DFT results

At the r²SCAN+rVV10 level, MgNi₄S₅ in C222₁ shows a density of 4.76 g/cm³, an energy above competing phases of 48 meV/atom and a cohesive energy of 4.38 eV/atom.
At the r2SCAN level, tetragonal silicon(IV) sulfide (spin polarization neglected) shows a density of 2.28 g/cm³ and a cohesive energy of 4.26 eV/atom. Experiment gives SiS2 (Ibam) a density of 2020 kg/m³ (298 K) and a cohesive energy of 4.21 eV per atom (heats of formation).